DFT results

Task: estimate the DFT-PBEsol result for Ga2GeMgN4 (Pmm2) (+2% biaxial strain in (001), no Poisson relaxation).
Answer: lowest optical phonon frequency at Γ (imaginary shown as negative) 142.9 cm^-1

Q: What does DFT-PBEsol give for AgLaO7Ta2 (I-4m2) (-2% uniaxial strain parallel to [110])?
A: The me* is 0.51 m₀.

Task: estimate the DFT-PBE result for AsB (P63/mmc) (remark: doubtful: it includes the strain energy of another functional's geometry).
Answer: ΔEf 0.4 eV atom⁻¹

In the lab, Pt (Fm-3m) shows a melting point of 1755 °C, or 2028 K (hard platinum).
Task: estimate the DFT (r2SCAN) result for Pt (Fm-3m).
Answer: density of electronic states g(E) within roughly 0.2 eV on either side of the Fermi level 1.754 states/eV per atom, mean carrier speed at the Fermi energy 4.269 10⁵ m/s and melting point 1581 K